Computed values

HSE06, on the structure from r²SCAN run on E-type gadolinium disilicate (No. 62) finished: high-frequency dielectric constant ε∞ = 3.07
r2SCAN meta-GGA run on Li2O6TeZr (No. 146) finished: high-frequency dielectric constant ε∞ = 3.97, lowest optical phonon frequency at Γ = 178 cm^-1, highest zone-centre vibrational frequency including the LO shift = 831 cm^-1, mean wavenumber of the polar vibrational modes = 225 cm^-1
HSE06 hybrid DFT run on Al3GaO6 (No. 2) finished: high-frequency dielectric constant ε∞ = 3.09, lowest optical phonon frequency at Γ = 146 cm^-1, highest zone-centre vibrational frequency including the LO shift = 915 cm^-1
r²SCANh run on SrMg3SiN4 (I41/a) finished: high-frequency dielectric constant ε∞ = 4.47, lowest optical phonon frequency at Γ = 50 cm^-1, highest zone-centre vibrational frequency including the LO shift = 875 cm^-1
r2SCAN meta-GGA run on Ga2MgN4Si (No. 121) finished: high-frequency dielectric constant ε∞ = 4.77
r2SCAN meta-GGA run on potassium tetrathioantimonate (No. 217) finished: high-frequency dielectric constant ε∞ = 3.80
HSE06, on the structure from r²SCAN+U run on fresnoite-type O8Tl2V3 finished: high-frequency dielectric constant ε∞ = 3.88
r²SCANh run on Li3Zn2SbO6 (C2/m) finished: high-frequency dielectric constant ε∞ = 3.44, lowest optical phonon frequency at Γ = 101 cm^-1, highest zone-centre vibrational frequency including the LO shift = 700 cm^-1
r²SCANh run on YBiO3 (R3c) finished: high-frequency dielectric constant ε∞ = 4.53, lowest optical phonon frequency at Γ = 77 cm^-1, highest zone-centre vibrational frequency including the LO shift = 625 cm^-1
r²SCANh run on Bi2Ga4O9 (No. 55) finished: high-frequency dielectric constant ε∞ = 4.09, lowest optical phonon frequency at Γ = -20 cm^-1, highest zone-centre vibrational frequency including the LO shift = 891 cm^-1
PBE0 run on Ba2Hf3O8 (C2/m) finished: high-frequency dielectric constant ε∞ = 3.43, lowest optical phonon frequency at Γ = 87 cm^-1, highest zone-centre vibrational frequency including the LO shift = 669 cm^-1
HSE06, on the structure from r²SCAN+U run on Mg2Nb2NiO8 (No. 15) finished: high-frequency dielectric constant ε∞ = 4.15
r2SCAN meta-GGA run on AlTaO4 (C2/m) finished: high-frequency dielectric constant ε∞ = 3.65, lowest optical phonon frequency at Γ = 97 cm^-1, highest zone-centre vibrational frequency including the LO shift = 1054 cm^-1
r²SCANh run on Na3GeTe3 (P21/c) finished: high-frequency dielectric constant ε∞ = 5.42, lowest optical phonon frequency at Γ = 16 cm^-1, highest zone-centre vibrational frequency including the LO shift = 276 cm^-1
r²SCANh run on Ba2Nb2O7 (Cmcm) finished: high-frequency dielectric constant ε∞ = 4.44, lowest optical phonon frequency at Γ = -97 cm^-1, highest zone-centre vibrational frequency including the LO shift = 885 cm^-1
r2SCAN meta-GGA run on gamma-magnesium orthogermanate finished: high-frequency dielectric constant ε∞ = 3.17, lowest optical phonon frequency at Γ = 212 cm^-1, highest zone-centre vibrational frequency including the LO shift = 807 cm^-1
r²SCANh run on B2CaO6Sn (No. 148) finished: high-frequency dielectric constant ε∞ = 3.00, lowest optical phonon frequency at Γ = 174 cm^-1, highest zone-centre vibrational frequency including the LO shift = 1418 cm^-1
HSE06 hybrid DFT run on delafossite AgLuO2 finished: high-frequency dielectric constant ε∞ = 4.31, lowest optical phonon frequency at Γ = 78 cm^-1, highest zone-centre vibrational frequency including the LO shift = 644 cm^-1
r²SCAN+U run on BiCoO6Te (No. 163) finished: high-frequency dielectric constant ε∞ = 5.51, lowest optical phonon frequency at Γ = 78 cm^-1, highest zone-centre vibrational frequency including the LO shift = 713 cm^-1, lowest IR-active phonon frequency = 78 cm^-1, Δn(0) = 1.111
PBE0 run on CsCl-type TlI (Pm-3m) finished: high-frequency dielectric constant ε∞ = 5.90, lowest optical phonon frequency at Γ = 19 cm^-1, highest zone-centre vibrational frequency including the LO shift = 82 cm^-1; vs measured: TlI (Cmcm): electronic permittivity = 7.7 (square of refractive index, labelled sodium D line)
HSEsol run on STeZn2 (No. 122) finished: high-frequency dielectric constant ε∞ = 6.50, lowest optical phonon frequency at Γ = 70 cm^-1, highest zone-centre vibrational frequency including the LO shift = 330 cm^-1
r²SCANh run on CaO4Sr (No. 5) finished: high-frequency dielectric constant ε∞ = 2.99, lowest optical phonon frequency at Γ = 133 cm^-1, highest zone-centre vibrational frequency including the LO shift = 923 cm^-1
HSE06 hybrid DFT run on Mg4O9Ta2 (No. 14) finished: high-frequency dielectric constant ε∞ = 3.75, lowest optical phonon frequency at Γ = -78 cm^-1, highest zone-centre vibrational frequency including the LO shift = 848 cm^-1
r²SCANh run on AsSe2 (No. 5) finished: high-frequency dielectric constant ε∞ = 7.02, lowest optical phonon frequency at Γ = 19 cm^-1, highest zone-centre vibrational frequency including the LO shift = 290 cm^-1